Calculated properties

Crystal & Space group & System & Method & Remark & Result \\
\hline
ZrMoN2 & P-3m1, No. 164 & - & PBEsol & doubtful & electronic density of states near the Fermi level (within about 0.2 eV) 0.320 states/eV per atom \\
3R-moly disulfide & R3m, No. 160 & pressurized to 4 GPa & WC & - & computed band gap 0.45 eV \\